DFT results

We ran SCAN on TaNiGa (space group P6̄2m) (remark: doubtful: it includes the strain energy of another functional's geometry) and found that its ΔHf is -0.4 eV/atom.

When MgY₃N (space group Pm3̄m) (under biaxial strain of +1.5% in the (001) plane) is calculated with HSE06, the strain energy per atom is 2.583 meV per atom and the average in-plane stress (tensile positive) is 1.567 GPa.